DFT results

Ga1 Ru2 Sc4 Sn1 (space group #166), As substitutional on Sn (As_Sn), site fraction 1/4 | HSE12s | density of states within about 0.4 eV of the Fermi level 0.400 states/eV per atom
Pd2 Pt1 Sc5 (space group #69) | DFT-LDA | density of states within about 0.4 eV of the Fermi level 1.194 states/eV per atom
Sb1 Sr4 Te3 (space group #221), Sn substitutional on Sb (Sn_Sb), site fraction 1/4 | AM05 | density of states within about 0.4 eV of the Fermi level 0.489 states/eV per atom
B1 C2 Fe3 Sc6 Zn3 (space group #12) | SCAN | density of states within about 0.4 eV of the Fermi level 0.422 states/eV per atom
Ca2 N2 P2 Sn1 Zr1 (space group #10) | GAM | density of states within about 0.4 eV of the Fermi level 0.232 states/eV per atom
CrAu6In (space group P4/mmm), neutral Cr-on-In antisite, 32-atom cell | r2SCAN meta-GGA (remark: not the ground state) | density of states within about 0.4 eV of the Fermi level 0.361 states/eV per atom | spin polarisation near the Fermi level 3.61 % | net spin moment of the cell 21.72 μB | largest spin moment on one atom 4.064 μB
Ag2 Se4 Te1 (space group #55), Nb substitutional on Te (Nb_Te), site fraction 1/4 | r2SCAN+rVV10 | density of states within about 0.4 eV of the Fermi level 0.458 states/eV per atom
Sr2ZrAlO6 (space group Fm-3m), V substituting for Zr, 1 in 4 | HSE06 hybrid DFT | density of states within about 0.4 eV of the Fermi level 0.329 states/eV per atom
hexagonal VB2, Co substitutional on vanadium (Co_V), with 25% cobalt | revTPSS | density of states within about 0.4 eV of the Fermi level 0.459 states/eV per atom
Sr2Au3Zn4Al (space group P-4m2) | AM05 | density of states within about 0.4 eV of the Fermi level 0.443 states/eV per atom
Co2 Pd1 Sc3 (space group #123), neutral Sc on the Co site (Sc_Co), 24 atoms/cell | GGA-PBEsol | density of states within about 0.4 eV of the Fermi level 0.694 states/eV per atom | spin polarisation near the Fermi level 1.41 % | net spin moment of the cell 1.487 μB | largest spin moment on one atom 0.450 μB
hexagonal Ta2N (space group #162) | r2SCAN+SOC | density of states within about 0.4 eV of the Fermi level 0.355 states/eV per atom